Computed values

With DFT (PBEsol), we obtain for RuIr$_4$Co$_3$ (P2) (remark: doubtful) a net magnetic moment μ of 0.41 Bohr magnetons per atom. Calculations on SnSi$_3$C$_4$ (P-43m) (under uniaxial strain of -3.6% in the [111] direction, other dimensions fixed) with DFT (PBEsol) yield a ΔE vs. the undeformed cell of 22.04 meV/atom and a uniaxial stress (tension positive) of -17.17 GPa. Calculations on Ti$_2$TaVSi$_4$ (Pmmm) (under uniaxial strain of +2.4% in the [100] direction, other dimensions fixed) with PET-OMat-S (machine-learned potential) yield a ΔE vs. the undeformed cell of 6.161 meV/atom and a uniaxial stress (tension positive) of 5.460 GPa. With GLLB-SC, we obtain for Sr2SeSO2 (Cc) a hole conductivity effective mass (directional harmonic mean) of 1.515 m₀. With MS2, we obtain for CaBe2Ge2-type SrPt$_2$As$_2$ a calculated band gap of 0.00 eV. In experiments on it, the band gap is 0 eV (CaBe2Ge2 type, a metal, no gap). Calculations on PdAuIn$_8$ (C222) with PET-OMat-S (machine-learned potential) yield an E$_f$ of -0.18 eV per atom. With PET-OMat-S (machine-learned potential), we obtain for ε1-Cu$_3$Ge an atomic volume of 12.7 Å^3/atom. With DFT (PBE), we obtain for NiMo (P4/mmm) an E$_f$ of 0.00 eV per atom. Calculations on ZnSnN$_2$ (R3m) with PET-MAD-S 1.6 (machine-learned potential) yield a polycrystalline shear modulus in the Voigt-Reuss-Hill approximation of 64.35 GPa, a Young's modulus (Voigt–Reuss–Hill average) of 167.4 GPa, a C$_{11}$ of 263.9 GPa, a C$_{12}$ of 100.9 GPa, a C$_{13}$ of 69.59 GPa and a C$_{33}$ of 254.4 GPa. With HSE06@PBE, we obtain for MgSnO$_2$ (Pm) a calculated band gap of 1.98 eV. Calculations on HfSi$_5$C$_6$ (P3m1) with DFT (PBEsol) yield an electron band mass of 1.35 m₀. Calculations on TiSiO$_4$ (Cmmm) (lattice fixed to that of SnSiO$_4$) with DFT (PBEsol) (remark: without LO-TO splitting) yield a highest optical phonon frequency at Γ of 752 1/cm.